Calculated properties

At the r²SCAN level, the calcium strontium titanium oxide CaSrTi2O6 (P4/mmm, tetragonal) (pressure: 1.5 GPa) (remark: doubtful) shows a hole effective mass mh* harmonically averaged over directions of 1.148 m_e.

According to PBEsol+D3(BJ), the indium gallium sulfide InGaS2 (R3m, rhombohedral) has a hole effective mass mh* harmonically averaged over directions of 0.268 m_e.

According to mBJ, SnGeSi2O8 (Immm) has a hole effective mass mh* harmonically averaged over directions of 1.562 m_e.

According to GGA-PBEsol, InGaAlP3 (P3m1) (-2% biaxial strain in the (0001) plane) has a hole effective mass mh* harmonically averaged over directions of 0.256 m_e, a strain energy Es of 9.553 meV atom⁻¹ and an average in-plane normal stress (+ tensile, − compressive) of -3.535 GPa.

At the GLLB-SC level, the hafnium titanium oxide HfTi3O8 (C2/m, monoclinic) shows a hole effective mass mh* harmonically averaged over directions of 3.208 m_e.

According to PBE+D3, an ultrathin sheet of tellurium monoiodide (-0.75% in-plane biaxial strain) has a hole effective mass mh* harmonically averaged over directions of 1.152 m_e.

At the GGA-PBE level, the magnesium cadmium tin oxide MgCdSn2O6 (Cm, monoclinic) (remark: doubtful) shows a hole effective mass mh* harmonically averaged over directions of 4.779 m_e.

At the GGA-PBEsol level, zinc(II) sulfide (P63mc, hexagonal) (biaxially strained by +1.6% in the (0001) plane, cell otherwise fixed) shows a hole effective mass mh* harmonically averaged over directions of 0.358 m_e, a strain energy Es of 4.836 meV atom⁻¹ and an average in-plane normal stress (+ tensile, − compressive) of 2.847 GPa. When unstrained ZnS (phase not stated) is measured, the hole mass is 0.59 m_e.